First-principles data

We ran r²SCAN+rVV10 on a Li dopant on a Ga site in chalcopyrite copper gallium disulfide (1 in 8) and found that its substitutional energy is 0.28 eV.
We ran DFT-PBEsol on a Ti dopant on a Hf site (site 1 of 2) in rhombohedral hafnium indium carbide in R3m, #160 (1 in 14) and found that its substitutional energy is 0.14 eV.
When Hf substituting for Zr in Zr3Zn3N in Fd-3m (1 in 12) is calculated with PET-OMat-S (machine-learned potential), the substitutional energy is 0.11 eV.
When C substituting for As in In3AlN3As in Pm (1 in 4) is calculated with DFT (r2SCAN), the substitutional energy is 0.58 eV.
When a Re dopant on an In site (site 2 of 2) in ε-indium monoselenide (1 in 16) is calculated with rVV10 (remark: doubtful), the substitutional energy is 3.59 eV.
We ran MACE-MPA-0+D3(BJ) (machine-learned potential) on a Sb dopant on a P site in monoclinic BeGePAs in Cc, #9 (1 in 8) and found that its substitutional energy is 1.09 eV.
We ran SG4 on a Se dopant on a N site (site 1 of 7) in monoclinic ZrTi5NbN7 in Cm, #8 (1 in 21) (remark: doubtful: it includes the strain energy of another functional's geometry) and found that its substitutional energy is 4.16 eV.
When a Pb dopant on a Zn site in LiNbO3-type zinc metatitanate (1 in 8) is calculated with vdW-DF-cx (remark: doubtful: it includes the strain energy of another functional's geometry), the substitutional energy is 1.58 eV.
When a Te dopant on a S site (site 3 of 5) in trigonal ZrSn3S5Se3 in P3m1, #156 (1 in 15) is calculated with rVV10, the substitutional energy is 1.28 eV.
We ran MACE-MPA-0 (machine-learned potential) on a Pb dopant on an In site in hexagonal gadolinium indate (1 in 6) and found that its substitutional energy is 2.00 eV.
When Ca substituting for La in NaLaFeWO6 in P21 (1 in 4) is calculated with DFT-PBEsol, the substitutional energy is 1.20 eV.
We ran rVV10 on Rh substituting for In in InSiTe3 in P-31m (1 in 6) and found that its substitutional energy is -0.09 eV.